DFT results

According to r2SCAN, Ga1 Ni2 Y1 (P6₃/mmc, hexagonal) (ε_biax = -3% in the (0001) plane) has a volume of 15.7 Å³/atom.
At the HSE06 level, Ni1 Pd5 (C2/m, monoclinic) (remark: doubtful: the cell isn't fully relaxed) shows a calculated band gap of 0.00 eV.